{"compound": "GaIn5P6", "space_group": "P-4m2", "method": "PBEsol", "bulk modulus B_0 [GPa]": 69}
{"compound": "Ga2Ta3B2", "space_group": "Immm", "method": "PBEsol", "bulk modulus B_0 [GPa]": 227}